Within N12, a neutral gallium antisite on the lanthanum site in LaCoGa₆ (space group P4/mmm, #123) (32-atom cell, μ_i = μ_i(pure element)) (remark: doubtful: it includes the strain energy of another functional's geometry) is found to have a defect formation energy of 4.00 eV.
a BaIrPdO₆(112̄0) slab (space group P312, #149) (10.5 Å thick film) was studied in DFT (PBEsol), where its mean distance to the nearest neighbour equals 1.942 Å, its distance between the film's outermost nuclei equals 10.62 Å and its shortest distance between two atoms equals 1.722 Å.
Within hybrid DFT (HSE06), Rb2AgBr3Cl (space group Amm2) is found to have a density of states within about 0.4 eV of the Fermi level of 0.329 states/eV per atom, a shear modulus (Hill average) of 5.12 GPa, a Young's modulus (Hill average) of 13.06 GPa and a Poisson's ratio (Hill average) of 0.275.
Within HISS, Ga₄GeSb₂Te (space group I4̄2m, #121) is found to have a computed smallest direct gap of 1.092 eV and a hole mass (harmonic mean over directions) of 0.120 m_e.
Within SOGGA, a neutral arsenic antisite on the aluminum site (site 2 of 2) in GaAl₂BAs₄ (space group R3m, #160) (32-site supercell) is found to have a computed gap between filled and empty levels of 0.000 eV.
Within DFT (r2SCAN), a Pd₂AuTe₆(112̄0) slab (space group P3̄1m, #162) (14.2 Å thick film) is found to have a work function of 4.63 eV.
Within hybrid DFT (HSE06), the (100) surface of Al6PAs5 (space group C2) (17.9 Å film) is found to have a computed band gap of 1.62 eV.
ordered Ag₂Te₀.₅Se₂.₅ (space group I4/m, #87) was studied in DFT (PBEsol), where its bulk modulus equals 80 GPa.
TiPdIn (space group P6̄2m, #189) was studied in DFT (r2SCAN) (remark: doubtful), where its net moment equals 0.23 μB per atom.
A neutral vacancy on the lanthanum sublattice in LaRhGa (space group P6₃/mmc, #194) (24-atom cell, μ_i = μ_i(pure element)) was studied in r2SCAN-L (remark: doubtful: it includes the strain energy of another functional's geometry), where its defect formation energy equals 3.59 eV.
a SrYAuSe₃(010) slab (space group P2₁/m, #11) (8.2 Å thick film) was studied in HSE12, where its electron affinity equals 3.26 eV.
ordered Pb₃SnTe₁.₅S₀.₅Se₂ (space group Cm, #8) was studied in evGW@r2SCAN, where its computed band gap equals 0.56 eV.
A neutral rhodium antisite on the chromium site in CrRh₂Co (space group I4/mmm, #139) (32-site supercell) was studied in DFT (r2SCAN), where its density of states within about 0.4 eV of the Fermi level equals 1.053 states/eV per atom, its spin polarisation near the Fermi level equals 3.61 %, its net spin moment of the cell equals 37.52 μB and its largest spin moment on one atom equals 2.759 μB.
Within PET-MAD-S 1.6 (machine-learned potential), a neutral vacancy on the silicon sublattice in Nb₂PtSi₂ (space group P4/mbm, #127) (30-atom cell, μ_i = μ_i(pure element)) is found to have a defect formation energy of 1.71 eV.
Sc₂Ag₃ (space group I4/mmm, #139) was studied in DFT (r2SCAN), where its density of states within about 0.2 eV of the Fermi level equals 0.619 states/eV per atom.
Within hybrid DFT (HSE06), a neutral P interstitial in In3N2P (space group P1) (24-atom cell, from the pure elements) is found to have a defect formation energy of 2.51 eV.
PtCu2Al2 (space group P3m1) was studied in r2SCAN-L, where its density of states within about 0.2 eV of the Fermi level equals 0.321 states/eV per atom.
Within DFT (PBEsol), a Sr₃MnN₃(0001) slab (space group P6₃/m, #176) (10.4 Å thick film) is found to have a net moment of 0.14 μB per atom.
Within hybrid DFT (HSE06), a Pt₃Al₂(0001) slab (space group P6₃/mmc, #194) (13.0 Å thick film) (remark: doubtful: it includes the strain energy of another functional's geometry) is found to have a surface energy of 1.16 J/m².
Within DFT (PBEsol), a neutral molybdenum antisite on the iridium site (site 2 of 2) in VMoIr₆ (space group P6̄m2, #187) (24-atom cell, μ_i = μ_i(pure element)) is found to have a defect formation energy of 0.48 eV.
Within vdW-DF-cx, LiLa₂FeO₆ (space group R3̄, #148) (remark: not the ground state) is found to have a computed widest gap near the Fermi level of 0.621 eV and a computed gap between filled and empty levels of 0.621 eV.
Within TM, a neutral carbon interstitial in Ca₂Cu₄ZnGe₃ (space group P4̄m2, #115) (30-atom cell, μ_i = μ_i(pure element)) (remark: doubtful: it includes the strain energy of another functional's geometry) is found to have a defect formation energy of 2.89 eV.
The (0001) surface of SrAg2S2 (space group P-3m1) (6.9 Å film) was studied in HISS+SOC, where its computed band gap equals 2.47 eV.
Within r2SCAN+D3(BJ)-ATM+SOC, substitutional antimony on the silicon site in LaIrSiN (space group P4/nmm, #129) (1 out of 8) is found to have a density of states within about 0.4 eV of the Fermi level of 0.296 states/eV per atom.
Within DFT (r2SCAN), a neutral tantalum antisite on the tin site in Ta₆CoSn₂ (space group P31m, #157) (27-atom cell, μ_i = μ_i(pure element)) is found to have a defect formation energy of 1.21 eV.
Within hybrid DFT (HSE06), a LaInO(100) slab (space group P4/nmm, #129) (10.1 Å thick film) is found to have a computed band gap of 0.00 eV.
Within rVV10+SOC, a neutral vacancy on the hafnium sublattice in HfPd₅Zn (space group P4/mmm, #123) (28-atom cell, μ_i = μ_i(pure element)) (remark: doubtful: it includes the strain energy of another functional's geometry) is found to have a defect formation energy of 4.86 eV.
Within PET-MAD-S 1.6 (machine-learned potential), ordered PtS₀.₅Se₁.₅ (space group Pm, #6) (remark: doubtful: it includes the strain energy of another functional's geometry) is found to have an energy of formation of -0.45 eV per atom.
Within DFT-LDA, P substituting for Se (site 4 of 4) in a sheet of Zr3TaSe8 (12.5% P) is found to have a density of states within about 0.4 eV of the Fermi level of 0.199 states/eV per atom.
Within hybrid DFT (HSE06), In2GaAlSe6 (space group C2/c) is found to have a computed band gap of 1.47 eV.
Within hybrid DFT (HSE06), La₂Si₂O₇ (space group P4₃2₁2, #96) is found to have a computed band gap of 6.24 eV.
Substitutional lead on the germanium site in CoAlGe (space group P4/nmm, #129) (1 out of 8) was studied in r2SCAN+rVV10, where its substitution energy equals 1.51 eV.